## orthorhombic Ru2NiAl3 (space group Cmmm)
SevenNet-l3i5 (machine-learned potential) results
remark: without LO-TO splitting
highest Γ-point phonon frequency: 341 1/cm